DFT results

According to r2SCAN+rVV10, Tl3NaSe2 (space group C2/m) has a minimum Na–Se interatomic distance of 2.82 Å and a minimum Tl–Se interatomic distance of 3.00 Å. At the DFT (r2SCAN) level, Zn2Rh3Mo (space group P4/mmm) shows a minimum Rh–Zn interatomic distance of 2.57 Å and a minimum Mo–Rh interatomic distance of 2.70 Å.